DFT results

## amorphous InGaZnO4 cooled from the melt at 270 K/ps, O atom (of a hydroxyl; neighbours Zn at 1.99 Å (which has 4 O), In at 2.17 Å (6 O), In at 2.45 Å (6 O); H at 1.006 Å; 1.01 Å from the defect) at interstitial H (charge -1; as a hydroxyl; nearest metals Ga at 2.5 Å, Zn at 2.6 Å, Zn at 2.7 Å, In at 2.7 Å and Zn at 2.8 Å)
LAK on r2SCAN geometries results
remark: such values missed their lab check; a learned potential made the glass; it may ionize in a larger cell; metals trap two of the electrons, and in HSE06 such forms are almost never as stable as charge +1; includes a lasting rearrangement of the glass
quadrupole coupling C_Q of ¹⁷O: -4.07 MHz
field-gradient asymmetry η: 0.48

## amorphous In-Ga-Zn oxide (In:Ga:Zn = 3:1:2), O atom (bonded to 3 In and 1 Zn; 3.71 Å from the defect) at an O vacancy (charge +2; the missing O was bonded to 3 In and 1 Zn; nearest metals Zn at 1.9 Å, In at 1.9 Å, In at 2.6 Å, In at 2.9 Å and In at 3.0 Å)
HSE06 on r2SCAN geometries results
remark: such values missed their lab check; a learned potential made the glass
quadrupole coupling C_Q of ¹⁷O: -2.39 MHz

## amorphous In-Ga oxide (In:Ga = 1:1), O atom (bonded to 1 In and 2 Ga at 1.86 to 2.18 Å), defect-free, quenched sample 4
LAK on r2SCAN geometries results
remark: such values missed their lab check; a learned potential made the glass
quadrupole coupling C_Q of ¹⁷O: 6.14 MHz

## non-crystalline In-Zn oxide of metal composition In:Zn = 1:2, O atom (bonded to 2 In and 2 Zn at 1.89 to 2.30 Å), quenched structure 2, no defects
HSE06 on r2SCAN geometries results
remark: such values missed their lab check; a learned potential made the glass
quadrupole coupling C_Q of ¹⁷O: -2.13 MHz

## a-In–Ga–Zn–O with cation ratio In:Ga:Zn = 4:2:3, O atom (bonded to 3 In and 1 Ga; 2.64 Å from the defect) at an O vacancy (charge 0; the missing O was bonded to 3 In and 1 Zn; nearest metals Zn at 1.8 Å, In at 2.1 Å, In at 2.6 Å, In at 2.7 Å and Ga at 3.1 Å)
r2SCAN meta-GGA results
remark: such values missed their lab check; a learned potential made the glass
quadrupole coupling C_Q of ¹⁷O: 1.58 MHz
field-gradient asymmetry η: 0.62

## a-In–Ga–Zn–O with cation ratio In:Ga:Zn = 1:3:6, O atom (bonded to 1 In, 1 Ga and 2 Zn; 3.65 Å from the defect) at interstitial H (charge +1; as a hydroxyl; nearest metals Zn at 2.5 Å, Zn at 2.5 Å, Zn at 2.5 Å, In at 2.6 Å and Zn at 3.1 Å)
LAK on r2SCAN geometries results
remark: such values missed their lab check; a learned potential made the glass; the sign means little, as η is near 1
quadrupole coupling C_Q of ¹⁷O: -1.84 MHz

## amorphous In-Ga-Zn oxide (In:Ga:Zn = 1:1:2), O atom (bonded to 2 Ga and 1 Zn at 1.84 to 1.97 Å) (the higher in coupling of 2 such), defect-free, quenched sample 5
HSE06 on r2SCAN geometries results
remark: such values missed their lab check; a learned potential made the glass
quadrupole coupling C_Q of ¹⁷O: 4.35 MHz

## amorphous In-Ga-Zn oxide (In:Ga:Zn = 1:3:2), O atom (bonded to 1 In, 2 Ga and 1 Zn; 2.50 Å from the defect) at an O vacancy (charge 0; the missing O was bonded to 1 In and 3 Ga; nearest metals Ga at 1.4 Å, Ga at 1.5 Å, Ga at 2.4 Å, In at 2.4 Å and Ga at 3.2 Å)
r2SCAN meta-GGA results
remark: such values missed their lab check; a learned potential made the glass
quadrupole coupling C_Q of ¹⁷O: 2.98 MHz
field-gradient asymmetry η: 0.74

## amorphous In2O3, O atom (bonded to 3 In; 2.71 Å from the defect) at interstitial H (charge -1; as a hydroxyl; nearest metals In at 2.7 Å, In at 2.7 Å, In at 2.8 Å, In at 3.0 Å and In at 3.1 Å)
r2SCAN meta-GGA results
remark: such values missed their lab check; a learned potential made the glass; it may ionize in a larger cell; metals trap two of the electrons, and in HSE06 such forms are almost never as stable as charge +1
quadrupole coupling C_Q of ¹⁷O: 4.42 MHz
field-gradient asymmetry η: 0.67

## non-crystalline In-Ga oxide of metal composition In:Ga = 1:5, O atom (bonded to 2 In and 2 Ga; 3.11 Å from the defect) at an O vacancy holding two H (charge 0; as two H on metals; the missing O was bonded to 1 In and 3 Ga; nearest metals Ga at 2.1 Å, Ga at 2.1 Å, In at 2.3 Å, Ga at 2.8 Å and In at 3.5 Å)
r2SCAN meta-GGA results
remark: such values missed their lab check; a learned potential made the glass
quadrupole coupling C_Q of ¹⁷O: 4.02 MHz
field-gradient asymmetry η: 0.52

## a-Ga2O3, O atom (bonded to 3 Ga; 2.88 Å from the defect) at interstitial H (charge -1; as H on metal; nearest metals Ga at 1.5 Å, Ga at 2.7 Å, Ga at 2.9 Å, Ga at 3.1 Å and Ga at 3.4 Å)
LAK on r2SCAN geometries results
remark: such values missed their lab check; a learned potential made the glass; usually not the lowest form at this charge
quadrupole coupling C_Q of ¹⁷O: 4.70 MHz

## a-In–Ga–Zn–O with cation ratio In:Ga:Zn = 2:2:1, O atom (bonded to 2 In and 1 Ga; 2.68 Å from the defect) at interstitial H (charge -1; as H on metal; nearest metals Ga at 1.5 Å, Ga at 2.5 Å, In at 2.6 Å, In at 3.0 Å and In at 3.1 Å)
HSE06 on r2SCAN geometries results
remark: such values missed their lab check; a learned potential made the glass; usually not the lowest form at this charge; includes a lasting rearrangement of the glass
quadrupole coupling C_Q of ¹⁷O: 5.20 MHz

## a-In–Ga–Zn–O with cation ratio In:Ga:Zn = 2:1:1, O atom (bonded to 2 In, 1 Ga and 1 Zn; 3.39 Å from the defect) at interstitial H (charge +1; as a hydroxyl; nearest metals Zn at 2.5 Å, In at 2.5 Å, In at 2.6 Å, Ga at 2.7 Å and In at 3.1 Å)
HSE06 on r2SCAN geometries results
remark: such values missed their lab check; a learned potential made the glass
quadrupole coupling C_Q of ¹⁷O: 3.38 MHz

## non-crystalline In-Ga oxide of metal composition In:Ga = 3:1, O atom (bonded to 3 In; 2.33 Å from the defect) at interstitial H (charge +1; as a hydroxyl; nearest metals In at 2.4 Å, Ga at 2.7 Å, In at 2.7 Å, In at 2.8 Å and In at 2.9 Å)
LAK on r2SCAN geometries results
remark: such values missed their lab check; a learned potential made the glass
quadrupole coupling C_Q of ¹⁷O: 4.17 MHz